Li₄Pb₂SnGeS₄Se₄ [P2, No. 3]
functional: PET-OMat-S (machine-learned potential)
remark: doubtful: the cell and its end members may not have kept one structure
mixing enthalpy with respect to P2 Li₂PbSnS₂Se₂ and P2 Li₂PbGeS₂Se₂: 2.955 meV atom⁻¹